DFT results

[r2SCAN+rVV10] Ag3NbS4 (P-43m): mean phonon frequency (Ag) = 84 cm-1, mean phonon frequency (Nb) = 220 cm-1, mean phonon frequency (S) = 261 cm-1
[r²SCAN] AlVMoO7 (Pnma): mean phonon frequency (Al) = 408 cm-1, mean phonon frequency (V) = 387 cm-1, mean phonon frequency (Mo) = 319 cm-1, mean phonon frequency (O) = 465 cm-1
[r2SCAN+rVV10] Al2BiSb (I-42d): mean phonon frequency (Al) = 270 cm-1, mean phonon frequency (Bi) = 83 cm-1, mean phonon frequency (Sb) = 118 cm-1
[r2SCAN+rVV10] Mg2MnTe3 (Cc): mean phonon frequency (Mg) = 227 cm-1, mean phonon frequency (Mn) = 154 cm-1, mean phonon frequency (Te) = 95 cm-1
[r²SCAN] potassium pentafluoroaluminate (P4/mmm): mean phonon frequency (K) = 121 cm-1, mean phonon frequency (Al) = 470 cm-1, mean phonon frequency (F) = 301 cm-1
[r²SCAN] silver indium sulfide (R-3m): mean phonon frequency (Ag) = 79 cm-1, mean phonon frequency (In) = 118 cm-1, mean phonon frequency (S) = 256 cm-1
[r²SCAN] V2CP MAX phase (P63/mmc): mean phonon frequency (V) = 272 cm-1, mean phonon frequency (C) = 600 cm-1, mean phonon frequency (P) = 338 cm-1
[r2SCAN+rVV10] Sn3Te4 (R-3m): mean phonon frequency (Sn) = 90 cm-1, mean phonon frequency (Te) = 88 cm-1
[r²SCAN] Cu3GeO2(PO4)2 (P21/m): mean phonon frequency (Cu) = 196 cm-1, mean phonon frequency (Ge) = 299 cm-1, mean phonon frequency (P) = 637 cm-1, mean phonon frequency (O) = 509 cm-1
[r2SCAN+rVV10] WMoSe2S2 (P-3m1): mean phonon frequency (W) = 169 cm-1, mean phonon frequency (Mo) = 243 cm-1, mean phonon frequency (Se) = 196 cm-1, mean phonon frequency (S) = 329 cm-1
[r2SCAN+rVV10] C6O3N6 (P63/m): mean phonon frequency (C) = 878 cm-1, mean phonon frequency (O) = 488 cm-1, mean phonon frequency (N) = 658 cm-1
[r2SCAN+U] Cs3NiF7 (P4/mbm): mean phonon frequency (Cs) = 62 cm-1, mean phonon frequency (Ni) = 395 cm-1, mean phonon frequency (F) = 284 cm-1
[r2SCAN+rVV10] skippenite (Bi2TeSe2) (R-3m): mean phonon frequency (Bi) = 70 cm-1, mean phonon frequency (Te) = 93 cm-1, mean phonon frequency (Se) = 118 cm-1
[r2SCAN+rVV10] pyrophyllite dehydroxylate (Al2Si4O11): mean phonon frequency (Al) = 466 cm-1, mean phonon frequency (Si) = 605 cm-1, mean phonon frequency (O) = 543 cm-1
[r²SCAN] Au2InGaO6 (C2/c): mean phonon frequency (Au) = 163 cm-1, mean phonon frequency (In) = 145 cm-1, mean phonon frequency (Ga) = 217 cm-1, mean phonon frequency (O) = 466 cm-1
[r²SCAN] radium fluoride (Fm-3m): mean phonon frequency (Ra) = 81 cm-1, mean phonon frequency (F) = 206 cm-1